Simulation summary

When KRu(PO4)2 in P-1 is calculated with r2SCAN, the me* is 5.00 mₑ.